DFT results

Q: What does PBEsol+DMFT give for GaNi2La(10-10) surface [#194] (3.6 Å slab)?
A: The largest persistent d-electron local moment in the paramagnet is 0.038 μ_B, the maximum instantaneous local moment of a d shell is 0.993 μ_B and the quasiparticle mass enhancement is 1.154.

Task: estimate the r²SCAN result for RbGeSbBr6 [#149].
Answer: calculated widest band gap in the vicinity of the Fermi level 2.947 eV and calculated occupied-unoccupied gap 2.947 eV

Task: estimate the r²SCAN result for a neutral V_{Cd} center (site 1 of 3) in HgCd3Mg2Te6 [#156] (supercell of 36 atoms).
Answer: average outward relaxation of the first-neighbor shell around the defect -0.235 Å and maximum host-atom displacement Δr_max 0.330 Å

Q: What does r²SCAN give for the (110) surface of Zr5Fe4Co [P4/mmm] (4.4 Å film)?
A: The calculated energy gap is 0.00 eV.